Calculated properties

Task: estimate the PBE0-D3(BJ)//ωB97X-D3(BJ) result for the gas-phase dissociation ZrCpF → ZrCp + F (remark: not checked against measurements; a ground state's spin is unsure).
Answer: D_0 6.70 eV

Q: What does ωB97M-V//ωB97X-D3(BJ) give for the gas-phase dissociation InBr3(SMe2) → InBr3 + Me2S (remark: not checked against measurements)?
A: The D_0 is 1.09 eV.